Task: estimate the vdW-DF3-opt1 result for a Mg2InBi(1 0 0) slab (space group Pmmn, orthorhombic) (thickness t = 13.3 Å).
Answer: computed band gap 0.00 eV

Q: What does DFT-PBEsol give for the (100) surface of CaAu2GaGe (space group P4/nmm) (8.6 Å film)?
A: The computed band gap is 0.00 eV.

Q: What does DFT-r2SCAN give for La2In (space group Pnma)?
A: The computed band gap is 0.00 eV.

Task: estimate the DFT-PBEsol result for a FeCoAl2(1 1 0) slab (space group Fm-3m, cubic) (thickness t = 6.0 Å).
Answer: computed band gap 0.00 eV

Task: estimate the HSEsol result for an IrPdSi2(1 1 0) slab (space group Pmc21, orthorhombic) (thickness t = 9.0 Å).
Answer: computed band gap 0.00 eV

Q: What does DFT-HSE06 give for CaPb2SnTe4 (space group P4/mmm, tetragonal)?
A: The computed band gap is 1.16 eV.

Task: estimate the vdW-DF2 result for a MnNi5(1 0 0) slab (space group Cmmm, orthorhombic) (thickness t = 7.0 Å).
Answer: computed band gap 0.00 eV

Task: estimate the HISS result for a MnSi2(0 0 1) slab (space group I4/mmm, tetragonal) (thickness t = 3.7 Å).
Answer: computed band gap 0.00 eV

Task: estimate the PBEsol+DMFT result for Ba2FeBiO6 (space group Fm-3m, cubic) (remark: not the ground state).
Answer: computed band gap 0.00 eV

Task: estimate the HISS result for ScCuGe (space group P-62m, hexagonal).
Answer: computed band gap 0.00 eV

Task: estimate the r2SCAN+D3(BJ)-ATM result for the (101) surface of Y2ScCu3 (space group P4/mmm) (12.7 Å film).
Answer: computed band gap 0.00 eV

Task: estimate the DFT-HSE06 result for a La3Cu(1 0 0) slab (space group Pnma, orthorhombic) (thickness t = 10.5 Å).
Answer: computed band gap 0.00 eV

Task: estimate the DFT-HSE06 result for Nb2O3 (space group R-3, rhombohedral).
Answer: computed band gap 0.58 eV

Q: What does DFT-HSE06 give for an Au5Ag(10-10) slab (space group P-62m, hexagonal) (thickness t = 4.3 Å)?
A: The computed band gap is 0.00 eV.

Task: estimate the DFT-HSE06 result for an Ag5Al2(1 1 0) slab (space group I4/mmm, tetragonal) (thickness t = 4.3 Å).
Answer: computed band gap 0.00 eV

Task: estimate the DFT-HSE06 result for Zr2N2O (space group C2/m, monoclinic).
Answer: computed band gap 2.96 eV